First-principles data

1. L21 GaNi$_{2}$Sc: BEEF-vdW density of states within about 0.2 eV of the Fermi level 0.606 states/eV per atom, mean Fermi velocity 4.739 10⁵ m/s
2. CrV, (010) surface slab, thickness ≈ 10 Å, indexed as {110} in the underlying cubic cell, Mo substituted for the outermost Cr: DFT-PBEsol density of states within about 0.2 eV of the Fermi level 0.838 states/eV per atom
3. Au$_{4}$Pt (I4/m, No. 87): DFT-r2SCAN density of states within about 0.2 eV of the Fermi level 0.308 states/eV per atom
4. Ag$_{5}$F$_{4}$S (I4/m, No. 87), (100)-oriented surface, 7.8-Å-thick slab: OFR2 density of states within about 0.2 eV of the Fermi level 0.412 states/eV per atom
5. Br$_{2}$Ca$_{3}$Cu$_{2}$O$_{4}$ (I4/mmm, No. 139), nanosheet, layer count 2: DFT (LDA) density of states within about 0.2 eV of the Fermi level 0.148 states/eV per atom
6. Cu$_{2}$SnSr (R$\bar{3}$m, No. 166): DFT-PBEsol density of states within about 0.2 eV of the Fermi level 0.299 states/eV per atom, mean Fermi velocity 7.408 10⁵ m/s, shear modulus (Hill average) 29.15 GPa, Young's modulus (Hill average) 74.43 GPa, elastic constant C11 137.6 GPa, elastic constant C12 60.68 GPa
7. V5Mo4Rh (P4/mmm), (101) surface, 11.9 Å film: r²SCAN+rVV10 density of states within about 0.2 eV of the Fermi level 0.927 states/eV per atom
8. ScZrZn2 (Cmcm): DFT-PBEsol density of states within about 0.2 eV of the Fermi level 0.862 states/eV per atom, shear modulus (Hill average) 43.77 GPa, Young's modulus (Hill average) 114.5 GPa, Poisson's ratio (Hill average) 0.308, longitudinal speed of sound in a polycrystal 5.050 km/s, transverse speed of sound in a polycrystal 2.657 km/s
9. Ag$_{5}$Cu$_{2}$ (I4/mmm, No. 139): r²SCAN+SOC density of states within about 0.2 eV of the Fermi level 0.266 states/eV per atom
10. dihafnium nitride (Hf$_{2}$N) (P$\bar{3}$m1, No. 164): TM density of states within about 0.2 eV of the Fermi level 0.769 states/eV per atom, mean Fermi velocity 3.133 10⁵ m/s
11. RhYZn (P$\bar{6}$2m, No. 189), (10$\bar{1}$0)-oriented surface, 18.3-Å-thick slab: DFT-HSE06 density of states within about 0.2 eV of the Fermi level 0.381 states/eV per atom
12. palladium monotelluride (PdTe), (11$\bar{2}$0) surface slab, roughly 10 angstroms thick: DFT-PBEsol density of states within about 0.2 eV of the Fermi level 0.585 states/eV per atom
13. FeZr$_{3}$ (P4/mmm, No. 123), (110)-oriented surface, 9.0-Å-thick slab: MS-B86bl density of states within about 0.2 eV of the Fermi level 1.038 states/eV per atom, spin polarisation near the Fermi level -0.36 %
14. CNSc$_{4}$ (C2/m, No. 12), (010)-oriented surface, 8.1-Å-thick slab: DFT-HSE06 density of states within about 0.2 eV of the Fermi level 0.629 states/eV per atom
15. CoNiSi$_{4}$ (Pmmn, No. 59), (100)-oriented surface, 5.6-Å-thick slab: DFT (LDA) (remark: doubtful) density of states within about 0.2 eV of the Fermi level 0.493 states/eV per atom
16. La3Si2C2 (I4/mmm): DFT (LDA) density of states within about 0.2 eV of the Fermi level 0.673 states/eV per atom